DFT (LDA) predicts that Ca substituting for Sn in RuSn2 in I4/mcm (1 in 16) has a density of states within about 0.4 eV of the Fermi level of 0.666 states/eV per atom.
DFT-r2SCAN gives the (0 0 1) facet of Ir$_2$V in I4$_1$/amd, no. 141 (d$_{slab}$ = 5.8 Å) a mean distance to the nearest neighbour of 2.659 Å, a distance between the film's outermost nuclei of 3.767 Å and a shortest distance between two atoms of 2.654 Å.
rVV10 predicts that Cr substituting for V (6-fold site) in Mo2V2STe7 in P3m1 (1 in 6) has a density of states within about 0.4 eV of the Fermi level of 0.475 states/eV per atom, a spin polarisation near the Fermi level of -9.87 %, a net spin moment of the cell of 4.972 μB and a largest spin moment on one atom of 2.068 μB.
DFT-PBEsol gives the (10-11) facet of NiSn in P6/mmm, no. 191 (d$_{slab}$ = 11.4 Å) a work function of 4.59 eV.
HISS+SOC predicts that a thin film exposing the (001) face of AgIrMoW (film thickness ~10 Å, plane indexed on the ordered lattice) has a density of states within about 0.2 eV of the Fermi level of 0.699 states/eV per atom.
DFT-PBEsol predicts that Cu$_2$La$_3$Zn$_7$ in C2/m, no. 12 (remark: doubtful: it relaxed to a cell whose proportions differ from the given one's by over 8%) has a calculated band gap of 0.00 eV.
HISS+SOC gives the (100) surface of CdHg2SeTe2 in Cmc21 (13.5 Å film) a calculated band gap of 1.41 eV.
DFT-r2SCAN predicts that Cd substituting for Ca in CaScNi2Al4 in Amm2 (1 in 4) has a substitution energy of 0.82 eV.
r2SCAN+rVV10 predicts that a neutral missing Cr atom (site 1 of 2) in C$_4$Cr$_2$MoW in Pmm2, no. 25 (32-site supercell) has a density of states within about 0.4 eV of the Fermi level of 0.341 states/eV per atom.
DFT-r2SCAN predicts that neutral C at an interstitial site in Cr$_3$Mo$_5$N$_8$ in Pmm2, no. 25 (32-site supercell) has a density of states within about 0.4 eV of the Fermi level of 0.485 states/eV per atom.
DFT-r2SCAN predicts that S replacing P (site 2 of 4) in Al$_4$As$_3$Ga$_3$P$_4$ in R3m, no. 160 (1 out of 12) has a calculated widest gap near the Fermi level of 1.130 eV and a calculated gap between filled and empty levels of 0.000 eV.
DFT-HSE06 predicts that Mg replacing Ag in AgCa$_3$Pd$_2$ in P4/mmm, no. 123 (1 out of 4) has a density of states within about 0.4 eV of the Fermi level of 0.329 states/eV per atom.
PET-OMat-S (machine-learned potential) gives the (1 1 0) facet of CuIn$_4$Y$_5$ in P4/mmm, no. 123 (d$_{slab}$ = 4.9 Å) a surface energy of 0.85 J/m2.
Stillinger-Weber (force field) gives SSe$_3$TeZn$_5$ in R3m, no. 160 (remark: without LO-TO splitting) a highest zone-center phonon of 425 cm-1.
HSE12 gives CrIr$_5$ in Cmmm, no. 65 a calculated band gap of 0.00 eV.
HISS+SOC gives the (1 0 0) facet of barium aluminum sulfide (BaAl$_2$S$_4$) in P4/nbm, no. 125 (d$_{slab}$ = 15.3 Å) (remark: doubtful: it includes the strain energy of another functional's geometry) a surface energy of 0.25 J/m2.
r2SCAN+rVV10 predicts that Ba replacing Sr in As$_3$GePd$_4$Sr$_2$ in C222, no. 21 (1 out of 6) has a substitution energy of 0.04 eV.
HISS predicts that a thin film exposing the (100) face of NiO$_2$Rb$_3$ (~9 Å thick) has a largest spin moment on one atom of 0.934 μB.
DFT-r2SCAN gives the (1 1 0) facet of Cu$_4$PdY$_5$ in P4/mmm, no. 123 (d$_{slab}$ = 4.9 Å) a work function of 3.14 eV.
DFT-r2SCAN predicts that ZrCrGe in P-62m has a calculated band gap of 0.00 eV.
DFT-r2SCAN predicts that the (1 1 0) facet of Ag$_2$GeHgS$_2$Se$_2$ in Fmm2, no. 42 (d$_{slab}$ = 11.5 Å) has an electron affinity of 5.05 eV.
AM05 gives the (0001) surface of Fe in R-3m (13.5 Å film) (remark: doubtful: it includes the strain energy of another functional's geometry) a surface energy of 3.33 J/m2. Experiment gives Fe (phase not stated) a mean surface energy of 2.1 J/m² (generally measured just below melting point).
DFT-HSE06 gives the (11-20) facet of In$_4$NP$_3$ in P3m1, no. 156 (d$_{slab}$ = 8.0 Å) a calculated band gap of 1.57 eV.
DFT-PBEsol gives a neutral Al vacancy (6-fold site) in Ba4SrGaAl5 in P-6m2 (33-atom cell) a density of states within about 0.4 eV of the Fermi level of 0.703 states/eV per atom.